At the ωB97X-D3(BJ) level, the protonolysis reaction Ga(CH3)3(g) + PH3(g) → Ga(CH3)2(PH2)(g) + CH4(g) shows a length of the new gallium–phosphorus bond in the first reaction product of 2.31 Å, a Mayer bond order of the first product's new gallium–phosphorus bond of 1.05, a Hirshfeld atomic charge of gallium in product 1 of 0.46 e, a length of the newly formed H–C bond in the second product of 1.10 Å and a H–C Mayer bond order in the second product (new bond) of 1.00.

According to PBEsol on r2SCAN+rVV10 geometries, tetragonal (P4mm) BaTiO3(001) sandwiched between short-circuited Pt(001) electrodes (17 cation planes thick, ending in BaO, fcc Pt strained to fit the film, abrupt single-domain model, with Sr in place of all the outermost cations at its top interface, at the bottom electrode) (remark: the same calculation in r2SCAN+rVV10 missed its lab check; includes any change in the interface's bonding) has a ΔΦB for electrons (P away from electrode − P toward electrode) of -0.42 eV.

At the rev-vdW-DF2 level, the reaction Ni(iPr-amd)2* → Ni(CH3CH(CH3)NC(CH2)NCH(CH3)CH3)(iPr-amd)* + H* on Ni/Si-terminated NiSi(111) precovered with 3.9 Cl per nm² (1.54 nm² cell, iPr-amd: N,N'-diisopropylacetamidinate) (remark: the saddle has no imaginary mode on a rigid slab; the surface itself rearranges; the layer rearranges into a higher form than its reference, and a lower one may exist; the search may have missed a lower arrangement of the layer) shows a C–H distance in the transition state, breaking bond of 2.31 Å, a total net Bader charge of the adsorbed species in the TS geometry of -2.00 e and a zero-point energy correction to the forward activation energy of -0.16 eV.

According to RPBE, Si diffusion along the Σ17 (530)[001] symmetric tilt grain boundary in bcc Mo (remark: the same calculation in r2SCAN missed its lab check) has a segregation energy relative to the most stable site in bulk Mo (negative = favourable) of -0.57 eV.

At the r2SCAN+rVV10 level, a loss peak (mostly the O-H stretch of hydrogen-bonded OH bonded to Hf and Si) in the infrared difference spectrum (after less before, reacting groups only, field normal to the surface, 20 cm-1 line width) of the step O-HfI3* + H2S → O-HfI2(SH)* + HI (earlier: HfI4 binds at O-H and loses I as HI) on α-cristobalite SiO2(101) with 4.9 single silanols per nm² (1.6 nm² cell) (remark: not checked against measurements; the product may have lower forms) shows an IR intensity loss per cell (equivalent single line of the same peak height) of 2.0 km/mol.

At the r2SCAN+rVV10//rev-vdW-DF2 level, the reaction Cu(P(CH3)3)(Cp)* → Cu(P(CH3)3)* + (Cp)* on Al-terminated θ-CuAl2(001) precovered with 2.7 CH3CH(CH2)CH3 per nm² (periodic surface cell of 1.83 square nanometres) (remark: the same calculation in rev-vdW-DF2 missed its lab check on clean surfaces' barriers; the saddle has no imaginary mode on a rigid slab; the surface itself rearranges; the layer rearranges into a higher form than its reference, and a lower one may exist; the search may have missed a lower arrangement of the layer) shows an apparent activation barrier, referenced to the gas-phase reactant of -1.94 eV and a change in transition-state energy from the clean surface, with both energies relative to the gas of -0.21 eV.

At the DFT-HSE06 level, an O vacancy near the interface of Al2O3 on In-terminated InP(001) (5.8 Å into the amorphous Al2O3 from interface 2, the lower cation-terminated (001) face of InP against Al2O3, at a site bonded to 3 Al) (remark: one site in one model; a nearby site is lower; a lower state of another sort isn't counted; not converged with the cell's size; a lower structure may be missing; this method missed its lab check; includes rebonding) shows an offset ΔQ of the potential energy minima in the configuration coordinate diagram, +2/+1 of 12.8 amu^½ Å.

At the RPBE at r2SCAN's lattice level, N on O's site in hexagonal La2O3 (P-3m1) (charge +4, at a 4-fold site of O, C1 but nearly Cs symmetry, local vibrational mode: the highest of 3) (remark: its lab check passed, but had no case like this) shows a harmonic vibrational frequency of 1037 cm^-1.

According to HSE06 ΔSCF on r2SCAN+rVV10 geometries, a Si atom (in a molecule with no bond to the surface; bonded to 2 H and 2 N) of intact adsorbed SiH2(NHtBu)2 on hydroxyl-covered (0001) face of alpha-Al2O3 bearing 15.3 bridged OH groups per square nanometre (surface coverage 0.73 nm⁻²) (remark: its lab check passed, but had no case like this) has a Si 2p3/2 BE (vs. E_vac of the adsorbate-free surface, one-point calibration to experiment) of 105.57 eV.

At the HSE06 on r2SCAN geometries level, an O vacancy holding one H (charge 0; as H on metal; the missing O was bonded to 3 In and 1 Ga; nearest metals Ga at 2.1 Å, In at 2.5 Å, In at 2.7 Å, In at 3.2 Å and In at 3.2 Å) in amorphous In-Ga oxide (In:Ga = 1:1) (remark: not checked against measurements; a learned potential made the glass; this form is never the stable one in HSE06) shows an rms width of the whole ESR spectrum from In, Ga and H hyperfine coupling of 733.9 mT, a standard deviation of the complete electron paramagnetic resonance line shape from hyperfine coupling to all indium, gallium and hydrogen nuclei but the single largest contributor of 12.2 mT and a participation ratio (PR) of the spin density as a fraction of a roughly 180-atom cell of 0.019.

According to B3LYP-D4/C-PCM, the second transition state in the aqueous cleavage of the Si-Si bond of SiHF2-SiH3 (a cluster model of silicon) by HF2⁻ with NH4⁺ (3 further explicit waters, etchant at 1 mol/L, its parts already together, associative path; at this point: Si-F forms and H transfer) has a distance between the central Si and the leaving Si of 2.368 Å, a magnitude of the unstable-mode frequency of 94 cm^-1, a bond-forming Si–F distance of 2.244 Å and an angle between the incoming and leaving groups at the reaction center of 81 degrees.

At the DD-PBE0 on HSE06 geometries level, the Mg-C pair (Mg_Zr–C_O) in monoclinic ZrO2 (P21/c) (charge +1, spin 1/2, on the O site with 3 Zr at a mean 2.09 Å, about C1 symmetry, nucleus: Mg with 4 O at 1.95 to 2.05 Å and 1 C at 2.10 Å, part of the defect, 2.1 Å from the atom with the most spin) (remark: this charge is never the stable one; the isotropic part lacks core polarization) shows an isotropic HFCC of magnesium-25 of -43.0 MHz and a ²⁵Mg axial hyperfine parameter b (A∥ = a + 2b) of -3.14 MHz.

According to r2SCAN+rVV10 on rev-vdW-DF2 geometries, an ordered monolayer of the amine C6H7N (R-NH2 → RNH2*, R = phenyl) on clean (110) facet of NiAl (packing density 4.33 molecules/nm², 2 per supercell) (remark: not checked against measurements) has a ΔE_rxn per molecule (vs uncoated surface + gas, negative if favourable) of -0.96 eV and a work function of the bare surface of 4.86 eV.

According to DFT-r2SCAN, an O atom (bonded to 2 In and 1 Ga; 2.99 Å from the defect) at interstitial H (charge -1; as a hydroxyl; nearest metals Ga at 2.6 Å, In at 2.7 Å, In at 2.7 Å, In at 2.8 Å and Ga at 3.0 Å) in amorphous In-Ga oxide (In:Ga = 2:1) (remark: such values missed their lab check; a learned potential made the glass; it may ionize in a larger cell; metals trap two of the electrons, and in HSE06 such forms are almost never as stable as charge +1) has a ¹⁷O quadrupole coupling constant (C_Q) of 3.20 MHz and an electric field gradient asymmetry parameter of 0.43.

According to DD-RSH-CAM, Re substituting for Hf in 1T-HfS2 (P-3m1) (remark: spin-orbit coupling matters here, and is left out; less sure for a partly filled d or f shell) has an E(0/−1) - E_VBM of 1.74 eV and an E_CBM - E(0/−1) of 0.32 eV.

According to DFT-r2SCAN, an O atom (bonded to 1 In and 3 Zn; 3.15 Å from the defect) at an O vacancy (charge 0; the missing O was bonded to 1 In and 3 Zn; nearest metals In at 1.9 Å, Zn at 2.0 Å, Zn at 2.3 Å, Zn at 2.4 Å and In at 2.9 Å) in amorphous In-Zn oxide (In:Zn = 1:1) (remark: such values missed their lab check; a learned potential made the glass; it may ionize in a larger cell) has a ¹⁷O quadrupole coupling constant (C_Q) of -1.68 MHz and an electric field gradient asymmetry parameter of 0.69.

According to DFT-HSE06, a regular C-C bond with added NH near the interface of SiO2 on the polar faces of 4H-SiC (model 4) (1.1 Å into the 4H-SiC from interface 1, the Si face, (0001), of 4H-SiC against SiO2) (remark: one site in one model; the defect moves or rebonds away from this site; a lower structure may be missing; its depth differs with its charge; not checked against measurements) has a binding energy (positive if bound) relative to a free NH radical, charge +1 before and after of 4.84 eV and a binding energy (positive if bound) relative to a free NH radical (Fermi level at the VBM of 4H-SiC) of 3.76 eV.

According to r2SCAN on HSE06 geometries, vanadium (V, which isn't a vacancy) on Hf's site in monoclinic HfO2 (P21/c) (charge -2, spin 3/2, about C1 symmetry, nucleus: O with 2 Hf at 1.96 to 2.06 Å and 1 V at 2.04 Å, 2.04 Å from the atom with the most spin) has a ¹⁷O CQ of 0.36 MHz and a Voronoi spin population of the atom of 0.041 electrons.

At the r2SCAN on HSE06 geometries level, Al on Ge's site next to N on O's site in rutile GeO2 (P42/mnm) (charge +1, spin 1/2, about C1 symmetry, nucleus: O with 1 N at 1.42 Å, 1 Al at 1.97 Å and 1 Ge at 2.03 Å, 1.42 Å from the atom with the most spin) (remark: this charge is never the stable one) shows a ¹⁷O CQ of -12.6 MHz and a Voronoi spin population of the atom of 0.069 electrons.

According to DFT-r2SCAN, an O vacancy with added H near the interface of amorphous Al2O3 on β-Ga2O3(-201) (interface 1, 6.0 Å deep in β-Ga2O3) (remark: one site in one model; the passivant doesn't stay bonded at the defect; its depth differs with its charge; not checked against measurements) has a binding energy (positive if bound) relative to interstitial H 4.3 Å into the β-Ga2O3 (Fermi level at the VBM of β-Ga2O3) of -0.34 eV and a binding energy (positive if bound) relative to interstitial H 4.3 Å into the β-Ga2O3 (Fermi level at mid-gap of β-Ga2O3) of -0.34 eV.

According to DFT-r2SCAN, diffusion of the Si vacancy along the coincidence interface of tetragonal MoSi2(110) with N-terminated WC-type TaN(0001) (matched at 4:9 surface cells, rotated by 0.1°, TaN strained by 2.8% and 2.5%) (remark: this method missed its lab check; an idealized interface) has a migration barrier in the easiest direction minus the bulk's, plus the segregation energy of -0.26 eV.

At the ωB97M-V/C-PCM//B3LYP-D4 level, H3O⁺-assisted hydrolysis of Si(OSiH3)F2–OSiH3 (a cluster mimicking SiO2) at the Si–O bond in water (6 additional explicit H₂O, etchant at 1 mol L⁻¹, associative reaction path) (remark: this method missed its lab check; probably too high, as the hydronium must stay beside the bond) shows a free energy of activation ΔG_act (25 °C, max. rise from reactants or any prior minimum) of 72.8 kJ mol⁻¹ and a log₁₀(k_TST/s⁻¹) per bond (25 °C, [etchant] = 1 M) of 0.0.

According to HISS, an Al dangling bond backed by three N, with the Al replaced by Mg, near the Si3N4/polar Al0.25Ga0.75N interfaces (0.7 Å from interface 1 on the Al0.25Ga0.75N side, metal-face Al0.25Ga0.75N(0001) in contact with Si3N4) (remark: one site in one model; one charge is only metastable; the same calculation in HSE06 missed its lab check) has a 0/-1 trap level above the Al0.25Ga0.75N valence band edge of 4.83 eV and a -1/-2 trap level above the Al0.25Ga0.75N valence band edge of 5.13 eV.

At the ωB97X-D3(BJ) level, the pre-reaction complex of the gas-phase protolysis Nb(NH2)2F3 + NH3 → Nb(NH2)3F2 + HF (S = 0) shows a r_Nb–F (bond cleaved in the reaction) of 1.93 Å, a Mayer bond order (MBO) of the Nb–F bond cleaved during the reaction of 0.82, a r_H–N (bond cleaved in the reaction) of 1.02 Å, a Mayer bond order (MBO) of the H–N bond cleaved during the reaction of 0.96, a r(Nb–N) for the bond made in the reaction of 2.38 Å and a Nb-N Mayer bond order (bond formed by the reaction) of 0.36.

At the r2SCAN+rVV10 level, a neutral Y atom on In's site in clean InN(0001) surface with indium adatoms in a (2×2) arrangement (1.30 nm² simulation cell) (remark: its electronic state is in doubt) shows a Bader charge of the Y atom in the fifth atomic layer of 2.01 e.

According to HSE06 on r2SCAN geometries, an O atom (bonded to 1 In and 2 Ga; 2.59 Å from the defect) at interstitial H (charge -1; as H on metal; nearest metals Ga at 1.7 Å, In at 1.9 Å, In at 2.4 Å, Ga at 2.9 Å and Ga at 3.4 Å) in a-InGaO (In:Ga = 1:2) (remark: such values missed their lab check; a learned potential made the glass; usually not the lowest form at this charge) has a ¹⁷O quadrupole coupling constant (C_Q) of 5.54 MHz.

At the LAK on r2SCAN geometries level, an O atom (bonded to 1 In and 3 Zn; 3.11 Å from the defect) at interstitial H (charge -1; as H on metal; nearest metals In at 1.8 Å, Zn at 2.5 Å, Zn at 2.6 Å, Zn at 2.7 Å and Zn at 3.2 Å) in amorphous In-Zn oxide (In:Zn = 1:3) (remark: such values missed their lab check; a learned potential made the glass; usually not the lowest form at this charge) shows a ¹⁷O quadrupole coupling constant (C_Q) of -1.77 MHz.

According to ωB97M-V/SMD//B3LYP-D4, the SiH2(GeH3)-GeH3 cluster model of SiGe at the third transition state of silicon–germanium bond scission by HF2⁻ in water (no further explicit waters, etchant at 1 mol/L, associative path; at this point: H transfer) has a Si–Ge(leaving group) Wiberg bond index of 0.03, a charge of the central Si in Knizia's intrinsic atomic orbital scheme of 0.92 e and an intrinsic atomic orbital (IAO) charge of the departing germanium of -0.02 e.

According to RPBE on rescaled r2SCAN geometries, interstitial F in Ti2CN (I41/amd) (F takes a site of N and pushes that atom out, under 1 bar each of HF and H2, if no compound forms) (remark: not checked against measurements; the lowest interstitial has a host atom off its site, which may take a high barrier to reach; in the undisturbed crystal it would dissolve less, bind to vacancies much more strongly and perhaps move faster) has a log₁₀ solubility of F (F/host atomic ratio) at 100 °C of -55.1, a log₁₀ solubility of F (F/host atomic ratio) at 400 °C of -32.4 and a log₁₀ solubility of F (F/host atomic ratio) at 800 °C of -21.8.

At the RPBE on r2SCAN geometries level, Os diffusion by exchange with a vacancy in WC (P-6m2) (replacing carbon, with a carbon-site vacancy as its partner) (remark: the same calculation in r2SCAN missed its lab check; an upper bound) shows an activation energy of diffusion at a fixed vacancy concentration of 2.24 eV.

At the DFT-r2SCAN level, an O atom (bonded to 2 In and 2 Zn; 2.85 Å from the defect) at interstitial H (charge +1; as a hydroxyl; nearest metals Ga at 2.4 Å, In at 2.6 Å, Zn at 2.7 Å, Ga at 2.9 Å and Zn at 3.4 Å) in InGaZnO4 in a low-density amorphous state at 5.24 g/cm³ (remark: not checked against measurements; a learned potential made the glass; without the cell's charged background, about 0.2 eV higher per unit of positive charge; with the core hole its sign may differ) shows an initial-state O 1s core-level shift (CLS) from the mean O binding energy in the defect-free film of -0.12 eV and an O 1s binding energy shift in the initial-state approximation, relative to the same atom without the defect of 0.08 eV.

According to harmonic transition-state theory on rev-vdW-DF2, CHCC_ads → CH_ads + C2_ads on ScSi(010) (Sc/Si-term., c < a < b) (remark: this method missed its lab check on barriers) has a log10 kf(200 °C) in s⁻¹ of -1.5, a log10 kf(300 °C) in s⁻¹ of 1.0, a log10 kf(400 °C) in s⁻¹ of 2.7 and a log10 of the reverse rate constant in s⁻¹ at 300 °C, per site at unit coverages of 3.1.